1. In₃Sn (space group P6₃/mmc): GGA-PBEsol volume per atom 26 Å^3/atom